Computed values

Ti (Fm-3m), (110) surface, 4.3 Å film / spline MEAM (force field) / surface formation energy: 1.65 J m⁻² [experimental value: Ti (P63/mmc): mean surface energy = 1.7 J/m²]
Mg2Si (Fm-3m), (110) surface, 6.7 Å film / RPBE (remark: doubtful: it includes the strain energy of another functional's geometry) / surface formation energy: 0.80 J m⁻²
monoclinic ordered Ta₀.₈Nb₀.₂C(100) slab (C2/m), 4.6 Å thick layer / PBE / surface formation energy: 3.51 J m⁻²
tetragonal ordered ZrSn₀.₅Si₀.₅O₄(100) slab (I4̄m2), 6.8 Å thick layer / rigid-ion Morse (force field) / surface formation energy: 1.21 J m⁻²
rutile (titania), (100) surface, 11.5 Å thick layer / Buckingham (force field) / surface formation energy: 2.10 J m⁻² [experimental value: TiO2 (rutile, P42/mnm): mean surface energy = 2.2 J/m² (anhydrous surface)]
orthorhombic Fe₂CoNiB₂(110) slab (Fmm2), 3.6 Å thick layer / PBEsol (remark: doubtful: it includes the strain energy of another functional's geometry) / surface formation energy: 3.03 J m⁻²
rock-salt ZrN (Fm-3m), (110) surface, 8.0 Å film / AM05 (remark: doubtful: it includes the strain energy of another functional's geometry) / surface formation energy: 2.98 J m⁻²
ZrCuSiAs (P4/nmm), (100) surface, 7.3 Å film / PBEsol / surface formation energy: 1.81 J m⁻²
monoclinic NiCu₄(001) slab (C2/m), 10.9 Å thick layer / r2SCAN+rVV10 (remark: doubtful: it includes the strain energy of another functional's geometry) / surface formation energy: 2.07 J m⁻²
ZrGeO4 (I41/a), (001) surface, 5.3 Å film / PBE+rVV10L (remark: doubtful: it includes the strain energy of another functional's geometry) / surface formation energy: 1.04 J m⁻²
CoAuGeSi (Pmn21), (100) surface, 3.6 Å film / PBE (remark: doubtful: it includes the strain energy of another functional's geometry) / surface formation energy: 0.92 J m⁻²
Ta3CN2 (Cm), (010) surface, 7.4 Å film / PBEsol / surface formation energy: 3.26 J m⁻²
tetragonal ordered SrZr₀.₅Ti₀.₅O₃(100) slab (I4/m), 8.4 Å thick layer / MACE-MPA-0 (machine-learned potential) / surface formation energy: 0.95 J m⁻²
FeB-type titanium monosilicide(100) slab, 6.5 Å thick layer / PET-OMat-S (machine-learned potential) / surface formation energy: 2.27 J m⁻²
B2 CoTi (Pm-3m), (110) surface, 4.2 Å film / PET-OMat-S (machine-learned potential) / surface formation energy: 1.71 J m⁻²
half-Heusler LuNiSb (F-43m), (110) surface, 10.9 Å film / r2SCAN (remark: doubtful: it includes the strain energy of another functional's geometry) / surface formation energy: 1.46 J m⁻²
rhombohedral CaInAlO₄(112̄0) slab (R3m), 8.5 Å thick layer / PBE (remark: doubtful: it includes the strain energy of another functional's geometry) / surface formation energy: 0.52 J m⁻²
MoSi (P213), (001) surface, 4.9 Å film / r2SCAN (remark: doubtful: it includes the strain energy of another functional's geometry) / surface formation energy: 2.15 J m⁻²
rhombohedral NiAgAl₂(112̄0) slab (R3̄m), 4.2 Å thick layer / PBE (remark: doubtful: it includes the strain energy of another functional's geometry) / surface formation energy: 1.27 J m⁻²
monoclinic MnRhP₄(110) slab (P2/m), 4.8 Å thick layer / r2SCAN (remark: doubtful) / surface formation energy: 0.84 J m⁻²
LuZrSb (I4/mmm), (100) surface, 6.4 Å film / PBE / surface formation energy: 1.27 J m⁻²
orthorhombic Sc₂AlN₃(001) slab (Immm), 9.2 Å thick layer / LAK (remark: doubtful: it includes the strain energy of another functional's geometry) / surface formation energy: 2.76 J m⁻²
face-centered cubic gold(001) slab, 4.2 Å thick layer / PBEsol / surface formation energy: 1.20 J m⁻² [experimental value: Au (Fm-3m): mean surface energy = 1.35 J/m² (solid-vapor)]
zinc-blende cuprous chloride(110) slab, 5.6 Å thick layer / r2SCAN+D3(BJ) (remark: doubtful: it includes the strain energy of another functional's geometry) / surface formation energy: 0.15 J m⁻²
orthorhombic NaCd(010) slab (Pmmn), 7.8 Å thick layer / PBEsol / surface formation energy: 0.33 J m⁻²
cubic KNaSe(110) slab (F4̄3m), 10.3 Å thick layer / SevenNet-0 (machine-learned potential) / surface formation energy: 0.20 J m⁻²
trigonal ordered Cd₀.₂₅Zn₀.₇₅S₀.₅Se₀.₅(112̄0) slab (P3m1), 4.0 Å thick layer / PET-OMat-S+D3(BJ) (machine-learned potential) / surface formation energy: 0.42 J m⁻²
monoclinic TiTaAl₆(010) slab (C2/m), 5.7 Å thick layer / PBEsol / surface formation energy: 2.09 J m⁻²
rhombohedral ordered GeTe₀.₅Se₀.₅(112̄0) slab (R3m), 10.1 Å thick layer / PBEsol / surface formation energy: 0.39 J m⁻²
wurtzite ZnTe (P63mc), (11-20) surface, 8.7 Å film / MACE-MPA-0+D3(BJ) (machine-learned potential) / surface formation energy: 0.36 J m⁻² [experimental value: ZnTe (F-43m): surface energy = 0.56 J/m² ((110) face, fracture energy, fracture experiments)]
orthorhombic ordered W₀.₅Mo₀.₅(010) slab (Cmmm), 13.5 Å thick layer / PET-MAD-S 1.6 (machine-learned potential) / surface formation energy: 3.24 J m⁻²
CoAuInBi (Pmn21), (010) surface, 7.1 Å film / PBEsol / surface formation energy: 0.99 J m⁻²